Formula & System & Functional & Remark & Thermochemical threshold E$_{th}$(0 K) [eV] \\
\hline
gas-phase dissociative electron attachment e⁻ + Hacac → CH3C(OH)CHCO⁻ (rearranged) + CH3 & parent molecule: acetylacetone (enol) & r²SCAN-D4//ωB97X-D3(BJ) & not checked against measurements & 0.80 \\